Crystal & Case & Theory & Remark & Minimum bond distance r$_{min}$(Si–Si) [angstrom] & Longest Si–Si bond [angstrom] & Interatomic distance of the Si-Br bond (substrate to adsorbate) [angstrom] \\
\hline
bare Si(100), with buckled dimers (p(2×2)) & surface Si atom (bonded to 3 Si, and to Br of the adsorbate; 0.2 Å below the adsorbate-free surface's top heavy atom) beside reacted TiBr4 (split into Br3Ti (on Si) and Br (on Si)), coverage 0.85 per nm² & r2SCAN+rVV10 & other products may be lower & 2.36 & 2.45 & 2.27 \\